| Compound | Symmetry | System | Theory | Remark | Result |
|---|---|---|---|---|---|
| NiAgCu4Al2 | R3m | (11-20) surface, 8.3 Å film | SevenNet-0 (machine-learned potential) | - | γ_surf 1.11 J/m² |
| ordered Mg0.5Hg0.5S | Cm | - | DFT (r2SCAN) | doubtful | directionally averaged hole effective mass (harmonic mean) 1.160 m_0 |
| RbHg2InTe4 | I222 | neutral Te-on-Hg antisite, 32-atom cell, from the pure elements | MACE-MPA-0 (machine-learned potential) | - | E_form 0.70 eV |
| IrPdGe2 | Pmn2_1 | (100) face, 10.9 Å film | r2SCAN+SOC | - | density of electronic states g(E) within roughly 0.2 eV on either side of the Fermi level 0.332 states/eV per atom |
| EuPtGe3 | I4mm | (100) face, 4.4 Å film | SevenNet-l3i5 (machine-learned potential) | - | γ_surf 0.58 J/m² |
| Sc2CrSbO8 | Cmmm | V_Sc (q = 0) center, 24-atom cell | DFT-PBEsol | doubtful | total magnetic moment per cell 0.000 μ_B; largest local spin magnetic moment μ_spin 0.000 μ_B |
| dugganite-type Pb3Mn3P2TeO14 | - | Te_Pb (q = 0) center, 46-atom cell | hybrid DFT (HSE06) | not the ground state | calculated max. energy gap near EF 2.961 eV; calculated E_gap (HOMO-LUMO) 2.961 eV; total magnetic moment per cell 30 μ_B; largest local spin magnetic moment μ_spin 4.315 μ_B |
| TiPt8 | I4/mmm | (100) surface, 8.3 Å film | hybrid DFT (HSE06) | - | electron work function 5.31 eV |